DFT-r2SCAN run on Th2Os2In in P4/mbm finished: energy of formation = -0.3 eV/atom
DFT-PBE run on Be3Rh in P63/mmc, no. 194 finished: energy of formation = -0.4 eV/atom
DFT-r2SCAN run on CuTe2Y in P3m1, no. 156 finished: energy of formation = -1.1 eV/atom
DFT-r2SCAN run on AsFSr2 in Pmmn, no. 59 finished: energy of formation = -2.4 eV/atom
r2SCAN+U+rVV10 run on Cl6Cs2LiMn in I4/mmm, no. 139 finished: energy of formation = -1.9 eV/atom
DFT-r2SCAN run on FeSi2U in Pbcm, no. 57 finished: energy of formation = -0.4 eV/atom
r2SCAN+rVV10 run on CrNbO6Sn2 in R3, no. 146 finished: energy of formation = -2.2 eV/atom
DFT-r2SCAN run on Mn3O8V3 in C2/m, no. 12 finished: energy of formation = -2.4 eV/atom
DFT-r2SCAN run on F6Na2RbSc in R3, no. 146 finished: energy of formation = -3.5 eV/atom
DFT-r2SCAN run on IrLa6Lu3 in P63/mmc, no. 194 finished: energy of formation = -0.2 eV/atom
DFT-r2SCAN run on Li7N4V in P-43m, no. 215 finished: energy of formation = -0.9 eV/atom
DFT-r2SCAN run on CoSbTi6 in Pm-3, no. 200 finished: energy of formation = -0.2 eV/atom
DFT-r2SCAN run on Au3C4KN4 in R-3m, no. 166 finished: energy of formation = 0.1 eV/atom
DFT-HSE06 run on CuN3PSc in Cc, no. 9 finished: energy of formation = -0.8 eV/atom
DFT-r2SCAN run on Gd2NH3 in P-3m1 finished: energy of formation = -1.1 eV/atom
r2SCAN+rVV10 run on Ba5Bi2O6I4 in C2/m finished: energy of formation = -2.2 eV/atom